DFT results

1. Al₂Cd₃P₄ in No. 15: r2SCAN0 theoretical smallest direct gap 2.641 eV